C6H12N2O4 (space group P-1), at 1 GPa by HSE06+D3 → calculated band gap 4.76 eV
GeMoSi2Ti4 (space group Imm2) by r²SCAN → calculated band gap 0.00 eV